Calculated properties

compound, symmetry, system, theory, remark, result
S5Sc4Se, "C2/m, monoclinic", "(010) slab, 5.5 Å film", N12-SX, doubtful: it includes the strain energy of another functional's geometry, surface energy per unit area 0.8 J/m²
La2PdSi3, "Fmmm, orthorhombic", -, HISS, -, DOS near EF (about ±0.4 eV) 0.374 states/eV per atom
AuF2 (gold difluoride), "Cmce, orthorhombic", "2D slab, 2 layers", HSE06+D3(BJ), -, computed band gap 0.0 eV
Co6Ge4Hf, "P-6m2, hexagonal", -, AM05, doubtful: it includes the strain energy of another functional's geometry, ΔHf -0.4 eV atom⁻¹
Cu6Pt5Zn, "Immm, orthorhombic", "(001) slab, 5.7 Å film", vdW-DF3-opt2, doubtful: it includes the strain energy of another functional's geometry, surface energy per unit area 2.0 J/m²
Mn3MoTi2, -, "(110)-cut slab, about 8 Å thick", PBEsol, -, E_vac − EF 4.7 eV
V3O7, Pmmn, -, vdW-DF, -, maximum local spin moment 0.714 μB
HfIrCoAl, F-43m, "(110) surface, 6.5 Å film", PBEsol, -, E_vac − EF 4.5 eV
Ba2NiF6, -, "(0001) film, about 9 Å thick (on the ordered crystal's own axes)", TASK, -, maximum local spin moment 1.755 μB
I4LiMnNa, "I-4, tetragonal", -, PET-OMat-S (machine-learned potential), -, "elastic tensor component C44 2.86 GPa; ν_VRH 0.349; isotropic aggregate VP 1.607 km s⁻¹; speed of sound (shear waves, polycrystal) 0.775 km s⁻¹; Debye temperature from elastic constants 74.14 K"
TlAlMo2O8 (thallium aluminum molybdate), "P-3m1, trigonal", "Vac_O^0 defect (2-fold site), 36-atom cell", GW (G0W0@r2SCAN), doubtful, computed widest band gap in the vicinity of the Fermi level 3.634 eV
V3W, "Fm-3m, cubic", -, vdW-DF-cx, -, DOS near EF (about ±0.4 eV) 1.373 states/eV per atom